Computed values

[LDA+U] Y2HfTiO7 (Cm) (remark: doubtful): electron effective mass m* = 3.34 m_e
[HSE06@PBE] HfSiC2 (P3m1): calculated band-gap energy = 1.89 eV
[GGA-PBEsol] beta-zinc pyrovanadate, -3.6% [100] uniaxial strain: calculated band-gap energy = 1.83 eV
[HSE06@PBE] wurtzite zinc sulfide (P63mc), -3.6% axial strain along [11-20] at fixed cross-section: calculated minimum direct band gap = 3.477 eV [measured: unstrained ZnS (2H, P63mc): band gap = 3.91 eV (2 K, gap at Gamma)]
[GGA-PBE] Al4Sb3As (Amm2), +1.6% biaxial strain in the (001) plane: strain energy = 3.642 meV/atom, mean in-plane stress (negative in compression) = 1.278 GPa
[MACE-MPA-0 (machine-learned potential)] Au2ZnO4 (I41/amd): minimum optical phonon frequency ω_min at the Γ point (imaginary modes negative) = 50.93 cm-1
[PBE0@PBE] 4H-zinc selenide, biaxially strained by +1.2% in the (0001) plane: calculated band-gap energy = 3.05 eV [measured: unstrained ZnSe (phase not stated): band gap = 2.7 eV (300 K, direct; zincblende and wurtzite not distinguished)]
[SevenNet-0 (machine-learned potential)] TaOTe (Cmmm) (remark: doubtful: it relaxed to a cell whose proportions differ from the given one's by over 8%; without LO-TO splitting): ω_max(Γ) = 489 cm-1
[PBE+U] ErCrTeO6 (P-31c): heat of formation = -2.55 eV/atom
[GGA-PBEsol] BGaAlP3 (Imm2): hole eff. mass (directional harmonic avg.) = 0.279 m_e
[PET-OMAD-S (machine-learned potential)] Al2PAs (R3m): elastic tensor component C44 = 34.21 GPa, νH = 0.278, hardness (Vickers, empirical estimate) = 5.916 GPa, longitudinal wave velocity of the polycrystalline aggregate = 6.444 km/s, vt (polycrystal) = 3.574 km/s, Debye temperature from elastic constants = 425.3 K
[GGA-PBE] InGaSb2 (P3m1) (remark: without LO-TO splitting): ω_max(Γ) = 200 cm-1
[vdW-DF] WMoSe4 (P-6m2), biaxially strained by +1.6% in the (0001) plane: hole eff. mass (directional harmonic avg.) = 0.775 m_e
[DFT-LDA] gallium(III) selenide (R-3m): minimum optical phonon frequency ω_min at the Γ point (imaginary modes negative) = -89.79 cm-1
[r2SCAN+rVV10] CoNi3O4 (Cmmm): maximum local spin moment = 2.587 μB
[AM05] Pb3ZrTi2O9 (Cmmm): hole eff. mass (directional harmonic avg.) = 0.468 m_e
[AM05] AuScF4 (Cmmm): electron effective mass m* = 0.75 m_e
[SCAN] AgIn (P3m1), +2.4% biaxial strain in the (0001) plane (remark: doubtful: the k-mesh, or the interpolation on it, may be too coarse): mean density of states in a window of roughly ±0.2 eV centred on EF = 0.330 states/eV per atom
[SevenNet-l3i5 (machine-learned potential)] PtGeNi2Si4 (P2/m): minimum optical phonon frequency ω_min at the Γ point (imaginary modes negative) = 34.53 cm-1
[GGA-PBEsol] YSc2InN4 (I-4m2): hole eff. mass (directional harmonic avg.) = 0.394 m_e, G_VRH = 125.8 GPa, aggregate Young's modulus Y (VRH) = 308.6 GPa, elastic tensor component C11 = 337.7 GPa, elastic tensor component C12 = 109.8 GPa
[PET-OMat-S (machine-learned potential)] Mn3Ni9Ga4 (P4/mmm), -0.8% biaxial strain in the (001) plane: strain energy = 0.607 meV/atom, mean in-plane stress (negative in compression) = -1.035 GPa
[Buckingham (force field)] titanium dioxide-II, +0.5% [001] uniaxial strain: strain energy = 0.213 meV/atom, σ_uniaxial (tensile > 0) = 1.369 GPa
[GGA-PBE] TaSiC2 (P3m1): mean density of states in a window of roughly ±0.2 eV centred on EF = 0.277 states/eV per atom
[PET-OMAD-S+D3(BJ) (machine-learned potential)] Be2TeS (P-4m2): minimum optical phonon frequency ω_min at the Γ point (imaginary modes negative) = 145.7 cm-1